Simulation summary

Mo(110)-(2×1)-O (θ = 1/2, 3-fold hollow sites), surface Mo atom (bonded to O and 10 Mo, and to Co of the adsorbate; 1.1 Å below the adsorbate-free surface's top heavy atom) beside reacted dicobalt hexacarbonyl tert-butylacetylene (rearranged), surface coverage 0.55 nm⁻²
functional: r2SCAN+rVV10
remark: other products may be lower
bond length Mo-O: 2.07 Å
shortest bond length Mo-Mo: 2.59 Å
longest bond length Mo-Mo: 3.25 Å
bond length Mo-Co (to the adsorbate): 2.88 Å